First-principles data

r2SCAN run on O vacancy with 2 added H atoms near the amorphous Al2O3/amorphous SiO2 interface, a-Al2O3 side of interface 1, d = 2.6 Å (remark: one site in one model; a metastable level in HSE06; the passivant doesn't stay bonded at the defect; the same calculation in HSE06 missed its lab check) finished: transition level above valence band of amorphous Al2O3 (+1/0) = 0.96 eV